Computed values

## Sc3Al3C2O5 (P63/mmc)
r²SCAN results
electrons per atom (filled shells, Sc 3d): 1.3
band centre from the valence band top (filled shells, Sc 3d): -5.28 eV
electrons per atom (filled shells, Al 3p): 1.1
band centre from the valence band top (filled shells, Al 3p): -6.36 eV
electrons per atom (filled shells, C 2p): 3.8
band centre from the valence band top (filled shells, C 2p): -2.62 eV

## tetragonal Sr₂CuGaO₃S (P4/nmm)
r²SCAN results
electrons per atom (filled shells, O 2p): 5.2
band centre from the valence band top (filled shells, O 2p): -3.56 eV
electrons per atom (filled shells, S 3p): 5.1
band centre from the valence band top (filled shells, S 3p): -3.86 eV